Computed values

crystal & space group & system & method & theoretical minimum direct band gap [eV] \\
\hline
LiCuBr2 & P-4m2 & -1.5% biaxial strain in the (001) plane & GW (G0W0 from PBE) & 3.158 \\